Ga4AgSr in #63 / r2SCAN / nearest neighbours (Ag–Ga): 2.60 Å / nearest neighbours (Ga–Ga): 2.64 Å / nearest neighbours (Sr–Ga): 3.03 Å
PdCa2SrO5 in #71 / r2SCAN / nearest neighbours (Pd–O): 1.92 Å / nearest neighbours (Ca–O): 2.28 Å / nearest neighbours (Sr–O): 2.82 Å
Bi2EuO4Br in #123 / r2SCAN / nearest neighbours (Bi–O): 2.24 Å / nearest neighbours (Eu–O): 2.42 Å / nearest neighbours (Bi–Br): 3.49 Å
CuPd6Ni8 in #2 / r2SCAN / nearest neighbours (Ni–Ni): 2.46 Å / nearest neighbours (Ni–Pd): 2.55 Å / nearest neighbours (Ni–Cu): 2.57 Å